formula, space group, method, remark, result
CoAuF5, C2/c, r2SCAN+U, elastically unstable, single-crystal elastic constant C11 94.1 GPa; single-crystal elastic constant C12 -8.7 GPa; single-crystal elastic constant C13 21.3 GPa; single-crystal elastic constant C22 99.2 GPa; single-crystal elastic constant C23 -7.0 GPa; single-crystal elastic constant C33 104 GPa
Ni2Fe3Nb(PO4)6, R3, r2SCAN+U, -, effective valence band density of states (300 K) 2e+20 cm^-3; splitting between the top valence band and the next same-spin band 0.01 eV; separation of the valence-band edges of the two spin channels 0.01 eV
LaRu2GeN, Cmcm, r²SCAN, "metallic, and in good metals electrons carry most of the heat", electronic part of the thermal conductivity at 300 K derived from the electrical resistivity via the W–F law 20 W m⁻¹ K⁻¹; bulk modulus divided by modulus of rigidity 2.45; speed of sound (longitudinal) 5.52 km s⁻¹; transverse sound velocity 2.84 km s⁻¹; mean sound speed 3.18 km s⁻¹; T_Debye 373 K; minimum lattice thermal conductivity κ_min 0.97 W m⁻¹ K⁻¹
BaGdCuTe2Se, Cmcm, r2SCAN+rVV10, -, m_e* 0.49 mₑ
Ba3CeInS6, R-3c, r2SCAN+rVV10, -, average net Bader charge per Ba atom 1.49 e; average net Bader charge per Ce atom 1.85 e; average net Bader charge per In atom 1.38 e; average net Bader charge per S atom -1.28 e
C12H11BrO4S, P-1, HSE06, -, calculated smallest direct gap 4.41 eV; calculated E_gap with SO coupling 4.28 eV
Ba2CdZnO2Se2, P3m1, r2SCAN shifted to the HSE06 gap, -, calculated energy difference ΔE (absorption onset minus band gap) 0.04 eV; direct absorption onset at α = 10 μm⁻¹ 3.24 eV; direct optical absorption coefficient α at λ = 589 nm 0.00 per μm; ideal PCE at 0.5 μm absorber thickness (direct transitions only) 7.6 %
cesium chromium trichloride (CsCrCl3), C2/c, r2SCAN+U+rVV10, -, band-gap shift per unit pressure -74.9 meV/GPa; calculated band gap volume deformation potential 1.44 eV; calculated logarithmic volume derivative of the minimum direct bandgap 1.22 eV; d ln μ/d ln V of the magnetic moment μ 0.08; bulk modulus (K) 19.3 GPa